Calculated properties

We ran DFT-r2SCAN on CuBS2 in I-42d (-0.5% uniaxial strain along [110]) and found that its energy relative to the unstrained cell is 0.210 meV/atom and its uniaxial stress, positive in tension is -0.956 GPa.
When InAl$_4$PAs$_4$ in R3m (biaxially strained by +3% in the (0001) plane) is calculated with PET-OMat-S+D3(BJ) (machine-learned potential), the energy relative to the unstrained cell is 18.62 meV/atom and the mean in-plane stress, positive in tension is 4.102 GPa.